DFT results

Task: estimate the r2SCAN meta-GGA result for tetragonal ZnCuAgGeTe4 in No. 82.
Answer: net spin moment 0.0 μB per atom